Computed values

We ran DFT (PBEsol) on a hafnium dopant on a scandium site (Hf_Sc) in scandium aluminate perovskite (1/8 substitution) (remark: doubtful) and found that its total spin moment per cell is 0.104 Bohr magnetons and its highest spin moment of any atom is 0.126 Bohr magnetons.
When a neutral As vacancy in Al2AsSb (P3m1) (36-atom cell) is calculated with r²SCAN+rVV10 (remark: doubtful), the total spin moment per cell is 0.319 Bohr magnetons and the highest spin moment of any atom is 0.014 Bohr magnetons.
We ran DFT (PBE) on a neutral missing chlorine atom (V_Cl) (6-fold site) in lithium zinc chloride Li6ZnCl8 (Fm-3m, no. 225) (periodic cell with 30 atoms) and found that its total spin moment per cell is 1 Bohr magnetons and its highest spin moment of any atom is 0.236 Bohr magnetons.
We ran DFT (LDA) on a neutral chlorine interstitial (Cl_i) in cesium dichloroiodide (R-3m, no. 166) (periodic cell with 32 atoms) and found that its total spin moment per cell is 1 Bohr magnetons and its highest spin moment of any atom is 0.202 Bohr magnetons.